vdW-DF run on ordered In0.2Ga0.6Al0.2P0.2As0.8 [Cm] (remark: doubtful: it includes the strain energy of another functional's geometry) finished: energy of mixing from Ga4AlPAs4 and In4AlPAs4 in the Imm2 structure = 8.88 meV/atom
LAK run on ordered In0.6Ga0.2Al0.2P0.2As0.8 [Cm] (remark: doubtful: it includes the strain energy of another functional's geometry) finished: energy of mixing from Ga4AlPAs4 and In4AlPAs4 in the Imm2 structure = 6.952 meV/atom